{"compound": "MnTe", "space_group": "I-4m2", "system": "at 1.5 GPa", "method": "GGA-PBEsol", "remark": "doubtful", "lattice constant c [Å]": 5.938}
{"compound": "NiFeSe₂", "space_group": "P4̄m2, tetragonal", "method": "r²SCAN", "remark": "not the ground state", "net moment [μB/atom]": 0.82}
{"compound": "Ti₂NbVO₈", "space_group": "Pmmm, orthorhombic", "system": "(100) plane strained biaxially by -2%", "method": "GGA-PBE", "density of states within about 0.4 eV of the Fermi level [states/eV per atom]": 0.422, "spin polarisation near the Fermi level [%]": 66.43, "largest spin moment on one atom [μB]": 1.291}
{"compound": "Sb₃AlAs₄", "space_group": "Pmm2, orthorhombic", "system": "lattice fixed to that of In₃AlAs₄", "method": "GGA-PBE", "density of states within about 0.2 eV of the Fermi level [states/eV per atom]": 0.458}
{"compound": "InAlN₂", "space_group": "P3m1, trigonal", "method": "WC", "volume [Å³/atom]": 12.9}
{"compound": "CoPd", "space_group": "Pm, monoclinic", "system": "[001], [010] shear strain component = +2.25%", "method": "PET-OMat-S (machine-learned potential)", "energy relative to the unstrained cell [meV/atom]": 1.165, "shear stress [GPa]": 1.225}
{"compound": "MoSSe", "space_group": "P3m1, trigonal", "method": "GFN1-xTB (tight binding)", "remark": "doubtful: it relaxed to a cell whose proportions differ from the given one's by over 8%", "volume [Å³/atom]": 19.0}
{"compound": "GaAlAsBi", "space_group": "I212121", "system": "on the lattice of GaAlAsSb", "method": "HSE06", "computed smallest direct gap [eV]": 0.889}
{"compound": "Co₂Al", "space_group": "P3̄m1, trigonal", "method": "r²SCAN", "volume [Å³/atom]": 11.5}
{"compound": "FeNi₅O₆", "space_group": "C2/m, monoclinic", "system": "(001) plane strained biaxially by +2%", "method": "GGA-PBE", "remark": "not the ground state; doubtful", "density of states within about 0.4 eV of the Fermi level [states/eV per atom]": 0.598, "spin polarisation near the Fermi level [%]": -52.52, "energy relative to the unstrained cell [meV/atom]": 5.227}
{"compound": "CaV₂F₁₀", "space_group": "C2, monoclinic", "method": "PBE+U", "largest spin moment on one atom [μB]": 0.980}
{"compound": "Hg6SeSTe4", "space_group": "C222", "method": "r²SCAN", "remark": "doubtful", "energy of formation [eV/atom]": -0.19}